Crystal; System; Theory; Remark; EB(Si 2p, with defect) − EB(Si 2p, same atom without defect) [eV]
SiO2 on Si(110); "Si atom (bonded to 3 Si at 2.35 to 2.41 Å; 3.5 Å from the defect's centre; 8.4 Å into the Si from the interface) at a Si vacancy (charge -2; 6.7 Å into the Si from the interface) in a stack"; HSE06 ΔSCF; "atoms' shifts narrowly missed their lab check; one small model of the interface; the frozen core made Si's shifts 12% too large in test molecules"; -0.99